Compound; Symmetry; Theory; E_f [eV atom⁻¹]
LaYSbAs; R3m; r²SCAN+rVV10; -1.6
Nb6NiPd; I4/mmm; r2SCAN meta-GGA; -0.1
K3Rh3NpS8; R-3m; r2SCAN meta-GGA; -1.1
Ca₂ZnIn₈; P4/mmm; r2SCAN meta-GGA; -0.3
C18H15BrNO3P; P-1; r²SCAN+rVV10; -0.2
MgPd₂Sn; P4/mmm; r2SCAN meta-GGA; -0.6
Ba₃PdAg; Cmcm; r2SCAN meta-GGA; -0.3
MgZnIn2; P4/mmm; r2SCAN meta-GGA; 0.0